r2SCAN+rVV10 gives SnNTe in P2₁/c, no. 14 a field gradient Vzz (Te) of -1.46 ×10²¹ V/m² and a field gradient's asymmetry (Te) of 0.54.
DFT-r2SCAN predicts that MoZn13 in C2/m has a field gradient Vzz (Mo) of -5.71 ×10²¹ V/m², a field gradient's asymmetry (Mo) of 0.56, a quadrupole coupling size (Mo) of 3.04 MHz and a highest NQR line (Mo) of 0.864 MHz.